Q: What does rev-vdW-DF2 give for arsenic replacing silicon ($\mathrm{As_{Si}}$) in Pt$_{3}$Si [C2/m] (site fraction 1/8) (remark: doubtful: it includes the strain energy of another functional's geometry)?
A: The substitution energy is 1.8 eV.